With DFT-LDA, we obtain for a P-for-N substitution (P_N) in K2NiPbN6O12 (Fm-3, no. 202) (1 in every 12 substituted) a net magnetic moment of the simulation cell (spin only) of 4 Bohr magnetons and a maximum site-projected spin moment of 1.290 Bohr magnetons.
With hybrid DFT (HSE06), we obtain for neutral C in an interstitial position (C_i) in Ca2Zn3Ga4Sn (P-4m2, no. 115) (30-atom supercell, referenced to the pure elements) (remark: doubtful: it includes the strain energy of another functional's geometry) a ΔEf of 2.97 eV.
Calculations on a Se-for-I substitution (Se_I) in Ac3O4I (P4/mmm, no. 123) (1 in every 4 substituted) with DFT (PBEsol) yield a substitution energy E_sub of 2.15 eV.
Calculations on Nb6CuAs2 (P-62m, no. 189) with DFT (PBEsol) (remark: doubtful: the cell is unstable against strain in DFT) yield a C11 of 194.5 GPa, a C12 of 272.6 GPa, a C13 of 143.2 GPa, a C33 of 267.8 GPa and a C44 of 82.42 GPa.
With DFT (r2SCAN), we obtain for a neutral Au vacancy in Y3AuAl3Si2 (P31m) (54-atom cell, from the pure elements) a ΔEf of 1.25 eV.
Calculations on neutral interstitial Zr (Zr_i) in ordered Hf0.75Zr0.25SSe (P2/m, no. 10) (24 atoms/cell) with rVV10 yield a theoretical gap between the highest occupied and lowest unoccupied levels of 0.000 eV.
With optB86b-vdW, we obtain for the (110) face of NbWGe4 (C2/m, no. 12) (12.4 Å thin film) (remark: doubtful: it includes the strain energy of another functional's geometry) a surface formation energy of 1.85 J/m^2.
With hybrid DFT (HSE06), we obtain for the (110) face of Mn5Fe2Ni3 (Cmmm, no. 65) (6.9 Å thin film) a mean density of states in a window of roughly ±0.2 eV centred on EF of 0.229 states/eV per atom, a spin polarization ratio near the Fermi energy of 14.02 % and a maximum site-projected spin moment of 4.216 Bohr magnetons.
With hybrid DFT (HSE06), we obtain for TiMoC (I41md) (remark: doubtful: it includes the strain energy of another functional's geometry) a ΔHf of -0.47 eV per atom.
Calculations on NaMg2AlSe4 (I-42m, no. 121) with DFT (PBEsol) yield a B0 of 39 GPa.
Calculations on CoIrSi4 (P4/mmm) with DFT (PBEsol) yield a mean density of states in a window of roughly ±0.4 eV centred on EF of 0.328 states/eV per atom.
With DFT (r2SCAN), we obtain for Lu2AuCu (Pmc2_1, no. 26) a mean density of states in a window of roughly ±0.4 eV centred on EF of 0.656 states/eV per atom, a Voigt–Reuss–Hill shear modulus of 29.10 GPa, an E_VRH of 78.92 GPa, a VRH Poisson's ratio of 0.356, a polycrystalline longitudinal sound velocity of 3.299 km s⁻¹ and a transverse wave speed cT in a polycrystalline solid of 1.559 km s⁻¹.
Calculations on Ca2Fe2P2CN (Imma, no. 74) with PET-OMat-S (machine-learned potential) yield a mean atomic volume of 14.0 Å^3/atom.
Calculations on the (100) face of Cs2NiBr5 (I4mm, no. 107) (15.0 Å thin film) with PET-OMat-S (machine-learned potential) yield a surface formation energy of 0.08 J/m^2.
Calculations on the (110) face of NaLiZnSe2 (C2/m, no. 12) (11.4 Å thin film) with hybrid DFT (HSE06) yield a theoretical VBM–CBM gap of 2.83 eV.
Calculations on neutral antisite Pb on the Li sublattice (Pb_Li) (site 2 of 2) in Li2CaPbCl6 (R3, no. 146) (30-atom supercell, referenced to the pure elements) with hybrid DFT (HSE06) yield a ΔEf of 3.60 eV.